DFT results

## amorphous SiO2 with 4.1 OH/nm², reaction O-H* + HfCp2Me2 → O-Hf(C5H5)2Me* + CH4 (HfCp2Me2 = bis(cyclopentadienyl)dimethylhafnium) at a full inhibitor layer of butylphosphonic acid (bound by BuPO3H2 + OH* → PC4H10O3* + H2O; 3.4 per nm²), less one molecule per cell,, 1.45 nm² cell, gas at 10 Pa
transition-state theory on optB88-vdW//r2SCAN+rVV10 results
remark: not checked against measurements; a higher saddle may lie on the way; one patch of a glass that a learned potential made; the slab has a lower form; with estimated vibrations
log10 of the rate constant of the reaction from the adsorbed state in s⁻¹ (250 °C): 3.3

## amorphous Si3N4 film surface with NH2 and NH site densities of 4.3 and 4.3 nm⁻², respectively, reaction N-H* + SiH(NMe2)3 → N-Si(NMe2)3* + H2 (SiH(NMe2)3 = tris(dimethylamino)silane), 1.16 nm² cell, gas at 10 Pa
transition-state theory on ωB97M-V//r2SCAN+rVV10 results
remark: r2SCAN+rVV10 missed its lab check on sticking probabilities; its edge-sharing tetrahedra may be unusually reactive; one patch of a glass that a learned potential made; the adsorbed and transition states count from slightly different forms of the surface; the slab has a lower form; with estimated vibrations
log10 of the rate constant of the reaction from the adsorbed state in s⁻¹ (250 °C): -6.4

## amorphous HfO2 with 6.7 OH/nm², reaction O-[C3H9Si]* + HfI4 → O-HfI3* + [C3H9Si]I at a full inhibitor layer of (dimethylamino)trimethylsilane (bound by SiMe3(NMe2) + H* → SiC3H9* + C2H7N; 2.5 per nm²), less one molecule per cell,, 1.19 nm² cell, gas at 10 Pa
transition-state theory on ωB97M-V//r2SCAN+rVV10 results
remark: not checked against measurements; one patch of a glass that a learned potential made; with estimated vibrations
log10 of the rate constant of the reaction from the adsorbed state in s⁻¹ (250 °C): -2.4

## amorphous Al2O3 with 7.2 OH per nm², reaction O-[C3H9Si]* + MoO2Cl2 → O-MoOCl2(O[C3H9Si])* at a full inhibitor layer of (dimethylamino)trimethylsilane (bound by SiMe3(NMe2) + H* → SiC3H9* + C2H7N; 2.7 per nm²), 1.11 nm² cell, gas at 10 Pa
transition-state theory on HSE06-D3(BJ)//r2SCAN+rVV10 results
remark: not checked against measurements; one patch of a glass that a learned potential made; the slab has a lower form; with estimated vibrations
log10 of the rate constant of the reaction from the adsorbed state in s⁻¹ (400 °C): 2.1

## bare ruthenium(0001), reaction Hf(NMe2)4 → Hf(NMe2)3* + NMe2* (Hf(NMe2)4 = tetrakis(dimethylamido)hafnium) at a full inhibitor layer of pivalic acid (bound by tBuCOOH → C5H9O2* + ½ H2; 3.8 per nm²), less one molecule per cell,, 1.57 nm² cell, gas at 10 Pa
transition-state theory on optB88-vdW//r2SCAN+rVV10 results
remark: not checked against measurements; from a constrained structure, not a true saddle; the inhibitors move aside, over an unknown barrier; with estimated vibrations
log10 of the rate constant of the reaction from the adsorbed state in s⁻¹ (250 °C): -29.1

## bare tungsten(110), reaction MoCl5 → MoCl5* (between the inhibitors) at a full inhibitor layer of C6H6 (bound by C6H6 → C6H5* + ½ H2; 2.7 per nm²), 1.48 nm² cell, gas at 10 Pa
transition-state theory on rev-vdW-DF2//r2SCAN+rVV10 results
remark: not checked against measurements; each molecule is taken to wait as the bound ion; from a constrained structure, not a true saddle; the adsorbed precursor is ionized, so this holds only at about one per cell; the inhibitors move aside, over an unknown barrier; the top may be a constrained point on the way into the layer; with estimated vibrations
log10 of the rate constant of the reaction from the adsorbed state in s⁻¹ (400 °C): 2.5